Compound  Space group  Theory  K0 [GPa]
AlIn₄P₅  I4̄m2, tetragonal  DFT (PBEsol)  71
CNZr₄  Cmmm, orthorhombic  PET-OMAD-S (machine-learned potential)  161
NSc₆Sn₂  Fm3̄m, cubic  DFT (PBEsol)  87
Ba₄Ge₄LiZn₃  I4̄2m, tetragonal  DFT (PBEsol)  32
KPSr  R3̄m, rhombohedral  PET-OMat-S (machine-learned potential)  26
AgAuSn₂  P4/mmm, tetragonal  DFT (PBEsol)  82
Cu₄STe₃Ti  Cm, monoclinic  PET-OMAD-S (machine-learned potential)  65
AlPSc₂  Cmcm, orthorhombic  PET-OMat-S (machine-learned potential)  80
CuAu3I4  P-43m  PET-OMAD-S+D3(BJ) (machine-learned potential)  55
GaI₄Li₃  I4/mmm, tetragonal  DFT-LDA  25
BeInAlTe3Se  P1  DFT (PBEsol)  37
Ba4As2BrI  R-3m  DFT-LDA  33
Al₂CuLiTe₄  I4̄, tetragonal  DFT (PBEsol)  42
Bi₄CdPb₂Zn  I4̄, tetragonal  DFT (PBEsol)  36
O₂PdRb₂  Immm, orthorhombic  DFT-LDA  70
RhInBr6  C2  DFT-LDA  24
As₃MgP  Pc, monoclinic  DFT (PBEsol)  51
HfNSc₂  Immm, orthorhombic  PET-OMAD-S (machine-learned potential)  99
Cl₆GeNa₂Zn  R3, rhombohedral  DFT (PBEsol)  15
Hf₂Se₄TaTe₂  P3m1, trigonal  rVV10  35
Al₃As₂Ga₃P₄  Pmm2, orthorhombic  PET-MAD-S 1.6 (machine-learned potential)  74
La2PtNiN  P4/mmm  DFT (PBEsol)  117
AlCd₄InSi₂Sr₂  C2, monoclinic  PET-MAD-S 1.6 (machine-learned potential)  53
AuGe₄Ni₄PdRh₂  I4mm, tetragonal  DFT (PBEsol)  197
GaAl3InBAs6  Cm  PET-OMat-S+D3(BJ) (machine-learned potential)  73
Al₄As₂PSb  P4̄2m, tetragonal  GFN1-xTB (tight binding)  71
La₃S₄Sc  Cmmm, orthorhombic  PET-OMAD-S (machine-learned potential)  101
CaF₆KY  P6̄, hexagonal  HISS  79
CdIn₂Pd₉  P3̄m1, trigonal  DFT (PBEsol)  171
MgPb2HgTe4  P2/m  PET-OMat-S (machine-learned potential)  40
Mo₇V  P4/mmm, tetragonal  DFT (PBEsol)  271
AsInS₄  I4̄, tetragonal  DFT-LDA  27